Calculated properties

NaBGeO4 (I-4), (100) surface, 9.6 Å film
functional: HSEsol+SOC
computed band gap: 3.7 eV

VSi2 (I4/mmm)
functional: DFT (LDA)
density of states within about 0.4 eV of the Fermi level: 0.436 states/eV per atom